First-principles data

MoWS3Se [P3m1, No. 156], neutral antisite Se on the Mo sublattice (next to 6 S), 36-atom simulation cell
functional: r2SCAN+D3(BJ)
mean outward NN displacement Δr around the defect: 0.127 Å
maximum host-atom displacement: 0.170 Å

rock-salt MnO [Fm-3m], (001) surface, 4.3 Å film
functional: GGA-PBEsol
remark: not the ground state
mean nearest-neighbour distance: 2.170 Å
film thickness measured between the outermost atomic centers: 2.228 Å
minimum interatomic distance: 2.170 Å